With r²SCAN, we obtain for Fe7 P4 [P6̄m2] a ρ × λ (worst axis) of 79.1 ×10⁻¹⁶ Ω m².